{"formula": "reduced-density amorphous InGaZnO4 (ρ = 5.53 g cm⁻³)", "case": "Ga atom (bonded to 4 O; 3.51 Å from the defect) at an O vacancy holding one H (charge -1; as H on metal; the missing O was bonded to 4 In; nearest metals In at 1.9 Å, In at 2.0 Å, In at 2.5 Å, In at 2.7 Å and Ga at 3.6 Å)", "xc": "r²SCAN", "remark": "such values missed their lab check; a learned potential made the glass; metals trap two of the electrons, and in HSE06 such forms are almost never as stable as charge +1; includes a lasting rearrangement of the glass", "⁷¹Ga QCC (C_Q) [MHz]": -12.0, "η (EFG)": 0.59}
{"formula": "Si(100)(2×1) with H–Si–Si–H dimers after taking up 1.7 × 10¹⁴ HCl/cm²", "case": "recoil ejection of SiH2 from the surface, SiH2 group with 2 Si–Si bonds to the solid and its Si at 1.82 Å below the outermost atom, launched as a whole with 6.457 eV along the outward normal, 1.18 nm² surface cell, T = 0 K, single trajectory", "xc": "r2SCAN molecular dynamics", "attractive force drawing SiH2 back to the surface after 8.46 fs [eV/Å]": 3.02, "attractive force drawing SiH2 back to the surface after 18.2 fs [eV/Å]": 3.57, "attractive force drawing SiH2 back to the surface after 29.19 fs [eV/Å]": 3.25, "attractive force drawing SiH2 back to the surface after 47.46 fs [eV/Å]": 2.33, "attractive force drawing SiH2 back to the surface after 83.46 fs [eV/Å]": 0.51, "attractive force drawing SiH2 back to the surface after 141.5 fs [eV/Å]": 0.09}
{"formula": "bare α-quartz SiO2(0001), closed by siloxane bridges", "case": "band of the antisymmetric C-H stretch of CH2 bonded to C and N (the higher in wavenumber of 2 such; one mode per cell) at the reacting site after the step Hf(NEtMe)4 → Hf(NEtMe)3* + NEtMe*, 1.4 nm² cell", "xc": "r2SCAN+rVV10", "remark": "not checked against measurements; the product may have lower forms", "out-of-plane IR intensity per cell [km/mol]": 1.9}
{"formula": "bare ruthenium(0001)", "case": "reaction Ru(EtCp)(NC4H4) → Ru(EtCp)* + NC4H4* (Ru(EtCp)(NC4H4) = (ethylcyclopentadienyl)(pyrrolyl)ruthenium) at a full inhibitor layer of acetic acid (bound by AcOH → C2H3O2* + ½ H2; 7.6 per nm²), less one molecule per cell,, 1.57 nm² surface unit cell, gas-phase pressure of 10 Pa", "xc": "transition-state theory on r2SCAN+rVV10", "remark": "not checked against measurements; a surface atom is drawn up, over an unknown barrier; an inhibitor lifts off the surface, over an unknown barrier; from a constrained structure, not a true saddle; includes a rearrangement of the surface; the inhibitors move aside, over an unknown barrier; with estimated vibrations", "lg(A/s⁻¹) for the forward reaction of the adsorbed reactant, T = 250 °C": 12.9, "log10 of the rate constant from the adsorbed state in s⁻¹ at 250 °C": -56.5}
{"formula": "CuAu-ordered GaAlAs2", "sg": "P-4m2", "case": "interstitial W, an ordered alloy, with the pure elements as reservoirs", "xc": "rev-vdW-DF2 with HSE06 band edges", "remark": "a lower state may be missing; not checked against measurements", "midgap formation energy [eV]": 4.52, "favored charge state for the Fermi level at the gap center [e]": 0.00}
{"formula": "monoclinic hafnium(IV) oxide", "sg": "P2_1/c, #14", "case": "Zr-on-Hf substitution (ZrHf), charge -1, spin 1/2, about C1 symmetry, nucleus: Zr with 7 O at 2.11 to 2.30 Å, part of the defect and with the most spin", "xc": "HSE", "remark": "hardly checked against measurements for such a metal; the orbital term is left out, and may be large; the isotropic part lacks core polarization", "⁹¹Zr dipolar hyperfine term T (A∥ = a_iso + 2T) [MHz]": -13.5}
{"formula": "elementary step CH2CHCH2* + * → CH2CCH2* + H* on Mo(111)", "xc": "r2SCAN+rVV10//rev-vdW-DF2", "remark": "the same calculation in rev-vdW-DF2 missed its lab check", "ETS − EIS, with the adsorbed reactant as initial state [eV]": 0.80}
{"formula": "ring opening of adsorbed cyclo[C(CH2CH3)(O)CHCHCHCH] to CH3CH2C(O)CHCHCHCH* on Ir(111)", "xc": "harmonic transition-state theory on RPBE//rev-vdW-DF2", "log10 of the rate constant of the forward reaction in s⁻¹ at 200 °C": 6.0, "log10 of the rate constant of the forward reaction in s⁻¹ at 300 °C": 7.4, "log10 of the rate constant of the forward reaction in s⁻¹ at 400 °C": 8.3, "log10(k_rev/s⁻¹) at 300 °C": 4.7}
{"formula": "hydrogen loss from adsorbed HCHO (HCHO* → HCO* + H*) on the Ni/Si-terminated NiSi(010) slab with bulk axes b < a < c", "xc": "harmonic transition-state theory on rev-vdW-DF2", "remark": "this method missed its lab check on barriers", "log10 of the rate constant of the forward reaction in s⁻¹ at 200 °C": 4.7, "log10 of the rate constant of the forward reaction in s⁻¹ at 300 °C": 6.1, "log10 of the rate constant of the forward reaction in s⁻¹ at 400 °C": 7.1, "base-10 logarithm of the per-site reverse rate constant in s⁻¹ at 300 °C and unit coverages": 8.1, "log10 of the reaction probability per gas-surface collision at 300 °C": 0.0}
{"formula": "gaseous YBr", "case": "name: yttrium monobromide", "xc": "binary-encounter-Bethe (BEB) theory on Hartree-Fock orbitals with an ωB97M-V threshold", "remark": "not checked against measurements; Hartree-Fock's electronic state may differ from DFT's", "total electron impact ionisation cross-section at 8 eV [Å²]": 1.00, "total electron impact ionisation cross-section at 10 eV [Å²]": 2.25, "total electron impact ionisation cross-section at 12 eV [Å²]": 3.36, "total electron impact ionisation cross-section at 15 eV [Å²]": 5.37, "total electron impact ionisation cross-section at 20 eV [Å²]": 7.63, "total electron impact ionisation cross-section at 30 eV [Å²]": 9.59}
{"formula": "cubic Laves phase ScIr2", "case": "after r2SCAN structural relaxation", "xc": "r2SCAN + Boltzmann transport with a constant mean free path", "remark": "not checked against measurements; the lattice has imaginary phonons at 295 K in one or more functionals", "Δρ⊥/ρ0 (orbital, averaged over three axes, Bλ = 100 T·nm) [%]": 4.4, "Δρ⊥/ρ0 (orbital, averaged over three axes, Bλ = 1000 T·nm) [%]": 93, "ordinary (orbital) longitudinal magnetoresistance averaged over three axes at a field–mean-free-path product of 100 T nm [%]": 1.3, "ordinary (orbital) longitudinal magnetoresistance averaged over three axes at a field–mean-free-path product of 1000 T nm [%]": 18}